Simulation summary

Formula & Space group & System & Method & Bader charge of the Ca atom (defect charge -1) [e] \\
\hline
InAlP2 & P-4m2 & Ca on In's site & r2SCAN meta-GGA & 1.42 \\